B4N2PSb (Cm) (-3% biaxial strain in the (100) plane) was studied in GFN1-xTB (tight binding), where its volume equals 10.4 Å³/atom. Within SevenNet-0 (machine-learned potential), tetragonal Cu4Sc3 (I4/mmm) ((001) plane strained biaxially by +1.6%) is found to have an energy relative to the unstrained cell of 1.722 meV/atom and a mean in-plane stress, positive in tension of 1.116 GPa. Within DFT (r2SCAN), orthorhombic Al3Bi3In3P2Sb (Pmm2) is found to have a volume of 30.1 Å³/atom. orthorhombic Al2Co2PtTi (Amm2) was studied in DFT (LDA), where its density of states within about 0.2 eV of the Fermi level equals 0.807 states/eV per atom, its spin polarisation near the Fermi level equals -11.84 % and its largest spin moment on one atom equals 0.318 μB. Within DFT (r2SCAN), La2Sc2HfZrPt4 (C222) is found to have a volume of 23.0 Å³/atom. Within vdW-DF3-opt1, tetragonal AuFPbSe (P4/nmm) is found to have a volume of 19.6 Å³/atom. Within hybrid DFT (HSE06), orthorhombic As2Mg (Cmce) is found to have a computed band gap of 0.47 eV. Within DFT (PBEsol), orthorhombic Ag2GeMgSe4 (Fmm2) is found to have a median energy of the optical transitions of 3.443 eV and an energy relative to the I-4 order of 13.70 meV/atom. orthorhombic ordered Si0.5Ge0.375Sn0.125 (Pmm2) ((010) plane strained biaxially by +4.5%) was studied in DFT (r2SCAN), where its energy relative to the unstrained cell equals 47.43 meV/atom and its mean in-plane stress, positive in tension equals 7.032 GPa. InGaSSe (R3m) (+0.8% biaxial strain in the (0001) plane) was studied in DFT (LDA), where its volume equals 24.4 Å³/atom. monoclinic CdLi2S2SiTe2 (C2) was studied in PET-OMat-S (machine-learned potential), where its lowest optical phonon at the zone centre (negative if imaginary) equals 54.02 cm⁻¹. orthorhombic Co4FePt (Pmm2) was studied in OFR2, where its density of states within about 0.2 eV of the Fermi level equals 0.882 states/eV per atom, its spin polarisation near the Fermi level equals -64.64 % and its largest spin moment on one atom equals 2.754 μB. rhombohedral Ag3Co4 (R-3m) was studied in EAM (force field) (remark: without LO-TO splitting), where its highest zone-center phonon frequency equals 272 cm-1. tetragonal AgAl6AuTi8 (I4/mmm) was studied in MACE-MPA-0 (machine-learned potential), where its formation energy equals -0.36 eV/atom. Within SevenNet-l3i5 (machine-learned potential), CaBi2TiO6 (P-6m2) is found to have a lowest optical phonon at the zone centre (negative if imaginary) of -175.8 cm⁻¹. rhombohedral AgC2KN2 (R-3m) was studied in WC, where its mean electron effective mass equals 0.93 m_e.